Calculated properties

Crystal & System & Functional & Remark & Zinc-67 quadrupolar coupling C_Q [MHz] \\
\hline
a-InGaZnO4 (cooling rate 270 K/ps) & Zn atom (bonded to 4 O at 1.92 to 2.17 Å), defect-free, quenched sample 1 & HSE06 on r2SCAN geometries & such values missed their lab check; a learned potential made the glass & 28.5 \\